Simulation summary

Compound  Symmetry  Functional  Result
Sr2Ga2O5  Pbca  r²SCAN  nearest neighbours (Ga–O) 1.82 Å; nearest neighbours (Sr–O) 2.47 Å
chromium phosphorus tetrasulfide  C2/m, #12  r²SCAN+rVV10  nearest neighbours (P–S) 2.21 Å; nearest neighbours (Cr–S) 2.36 Å